First-principles data

- alpha-Ti, Rh on a lattice site: PBEsol (remark: it may have changed its form; this method missed its lab check) strain-induced shift in formation energy, uniaxial stress along [100], ε = +1% -53 meV
- sinoite (Si2N2O), substitutional B on the Si site paired with an O-on-N antisite defect, lowest-energy configuration for each charge state: HSE06 (remark: the supercell may bias an open shell's anisotropy; a charge isn't stable at this strain; not checked against measurements) change in defect formation energy at +1% strain under uniaxial stress along [100], charge state +1, Fermi level at the VBM 58 meV